Simulation summary

crystal	space group	system	theory	remark	E$_{f}$ [eV]
W$_{2}$S$_{3}$Se	R3m	neutral tungsten vacancy (VW) (next to 3 S and 3 Se), 24-atom host supercell, chemical potentials taken from the elemental phases	PET-OMat-S+D3(BJ) (machine-learned potential)	-	5.10
AgZr$_{3}$	Pm$\bar{3}$m	neutral zirconium vacancy (VZr) (site 2 of 2), 32-atom cell, Zr-rich growth conditions	DFT-PBE	doubtful: it includes the strain energy of another functional's geometry	1.66
MoWS$_{4}$	P$\bar{6}$m2	neutral tungsten vacancy (VW), 24-atom host supercell, chemical potentials taken from the elemental phases	PBE+D3(BJ)	-	6.42
ScAgSn	P31m	neutral Sc vacancy, 27-atom cell, from the pure elements	DFT-PBEsol	-	2.69
WSSe	Pm	neutral selenium vacancy (VSe) (site 4 of 4), 24-atom host supercell, chemical potentials taken from the elemental phases	MACE-MPA-0 (machine-learned potential)	doubtful: it includes the strain energy of another functional's geometry	2.02
wurtzite AlN	P6$_{3}$mc	neutral nitrogen vacancy (VN), biaxially strained by -0.5% in the (0001) plane, supercell of 36 atoms, nitrogen-rich	DFT-PBEsol	doubtful	6.11
WZ AlAs	-	neutral arsenic-on-aluminum antisite (AsAl), 36-atom cell, Al-rich growth conditions	PBE+D3(BJ)	doubtful: it includes the strain energy of another functional's geometry	3.04
Mg$_{3}$P$_{2}$	P$\bar{3}$m1	neutral magnesium vacancy (VMg) (4-fold site), 30-atom cell, Mg-rich growth conditions	SevenNet-l3i5 (machine-learned potential)	-	1.53
Hg$_{2}$Cd$_{2}$Se$_{3}$Te	Pm	neutral mercury vacancy (VHg) (next to 3 Se and 1 Te), 32-atom host supercell, chemical potentials taken from the elemental phases	PBE+D4	doubtful: it includes the strain energy of another functional's geometry	1.42
AlInN$_{2}$	P3m1	neutral aluminum vacancy (VAl), 36-atom host supercell, chemical potentials taken from the elemental phases	optB88-vdW	doubtful: it includes the strain energy of another functional's geometry	8.61
Al$_{2}$AsBi	P3m1	neutral arsenic interstitial (As$_{i}$), 36-atom host supercell, chemical potentials taken from the elemental phases	DFT-PBE	-	1.31
CdNiLu$_{4}$	F$\bar{4}$3m	neutral lutetium vacancy (VLu) (next to 3 Ni), 24-atom host supercell, chemical potentials taken from the elemental phases	DFT-PBE	doubtful: it includes the strain energy of another functional's geometry	2.22
alpha-quartz BeF$_{2}$	-	neutral fluorine vacancy (VF), 27-atom cell, Be-rich growth conditions	r2SCAN+rVV10	-	2.21
trigonal GeSb$_{4}$Te$_{7}$	-	neutral copper interstitial (Cu$_{i}$), 36-atom host supercell, chemical potentials taken from the elemental phases	DFT-PBE	doubtful: it includes the strain energy of another functional's geometry	0.96
AlFe$_{2}$Cr	Fm$\bar{3}$m	neutral chromium-on-iron antisite (CrFe), 32-atom host supercell, chemical potentials taken from the elemental phases	DFT-PBEsol	-	0.24
K2TaNbO6	P4/mmm	neutral O vacancy (next to 2 Ta), 30-atom cell, from the pure elements	DFT-PBE	doubtful: it includes the strain energy of another functional's geometry	5.51
HfMgB$_{4}$	Pmmm	neutral magnesium-on-hafnium antisite (MgHf), 24-atom host supercell, chemical potentials taken from the elemental phases	DFT-PBEsol	-	2.62
TlCsClI	P4mm	neutral cesium vacancy (VCs), 32-atom host supercell, chemical potentials taken from the elemental phases	DFT (LDA)	doubtful: it includes the strain energy of another functional's geometry	4.31
beta′-MoO$_{3}$	-	neutral hydrogen interstitial (H$_{i}$), 32-atom cell, Mo-rich growth conditions	DFT-PBEsol	-	-0.89
AlTaO4	P2/c	neutral Ta vacancy, 24-atom cell, from the pure elements	DFT-PBE	doubtful: it includes the strain energy of another functional's geometry	16.52
D024 HfPd3	P63/mmc	neutral Hf vacancy (site 2 of 2), 32-atom cell, Hf-rich	DFT-r2SCAN	-	5.19
MgSiO$_{3}$	R3c	neutral silicon vacancy (VSi), 40-atom host supercell, chemical potentials taken from the elemental phases	DFT-PBEsol	-	13.53
Co$_{2}$Hf	Fd$\bar{3}$m	neutral hafnium-on-cobalt antisite (HfCo), 24-atom cell, Hf-rich growth conditions	DFT-PBEsol	-	0.73
Ta$_{2}$O$_{5}$	Cmmm	neutral tantalum interstitial (Ta$_{i}$), 28-atom cell, Ta-rich growth conditions	DFT-r2SCAN	-	3.11
Mg2ZnO3	P-3m1	neutral Mg-on-Zn antisite, 24-atom cell, from the pure elements	DFT-r2SCAN	doubtful: it includes the strain energy of another functional's geometry	-2.95
Li2TaNbO6	R3	neutral Li vacancy (site 1 of 2), 40-atom cell, from the pure elements	DFT-PBEsol	-	5.16
In₂GaAlO₆	R3	neutral H interstitial defect, 40-site supercell, all Δμ = 0 relative to the elemental phases	DFT-PBEsol	-	1.17
RuMo	P$\bar{6}$m2	neutral ruthenium vacancy (VRu), 36-atom cell, Mo-rich growth conditions	DFT-PBE	-	2.87
α-BeBr$_{2}$	-	neutral bromine vacancy (VBr), 30-atom cell, Be-rich growth conditions	MACE-MPA-0+D3(BJ) (machine-learned potential)	-	1.29
HfSiC$_{2}$	P6$_{3}$mc	neutral silicon-on-carbon antisite (SiC) (next to 3 Hf and 1 Si), 32-atom host supercell, chemical potentials taken from the elemental phases	DFT (LDA)	doubtful: it includes the strain energy of another functional's geometry	4.10
HfTiO4	P21	neutral O vacancy (site 4 of 4), 24-atom cell, from the pure elements	DFT-PBE	doubtful: it includes the strain energy of another functional's geometry	5.38
MoW$_{2}$NbSe$_{8}$	Pmm2	neutral niobium interstitial (Nb$_{i}$), 24-atom host supercell, chemical potentials taken from the elemental phases	PBE+D3(BJ)	-	2.86